According to LDA, the (010) surface of HgP4 [P21/c] (15.6 Å film) has an electron affinity of 4.69 eV. At the vdW-DF-cx level, a sheet of WS2 shows an electron affinity of 3.97 eV. According to r2SCAN, a 2D slab of ZrNCl [R3̄m, No. 166] (2-layer-thick film) has an electron affinity of 4.75 eV. According to r2SCAN, a (010) slab of Ga₂AlPAs₂ [Imm2, No. 44] (t_film = 5.9 Å) has an electron affinity of 5.06 eV. At the PBE+D3 level, a 2D slab of In₃Sb₃Se₄S₂Te₃ (remark: doubtful) shows an electron affinity of 5.02 eV. At the PBE0 level, a (112̄0) slab of MgInAlO₄ [R3m, No. 160] (t_film = 5.0 Å) shows an electron affinity of 3.13 eV. At the BLYP level, a (010) slab of Au₂O₃ [Fdd2, No. 43] (t_film = 6.4 Å) shows an electron affinity of 6.15 eV. At the r2SCAN level, a 2D slab of AlBP₂ shows an electron affinity of 3.52 eV. According to optB88-vdW, a sheet of WMoS4 [Cm] (2 layers) (remark: doubtful) has an electron affinity of 4.39 eV. At the r2SCAN level, a 2D slab of H₄CdZnO₄ [P2/m, No. 10] (2-layer-thick film) shows an electron affinity of 1.52 eV. At the PBEsol level, a (010) slab of MgZnO₂ [Cm, No. 8] (t_film = 4.9 Å) shows an electron affinity of 3.51 eV. At the PBE level, a 2D slab of Hf₃S₄Se₂ shows an electron affinity of 5.04 eV.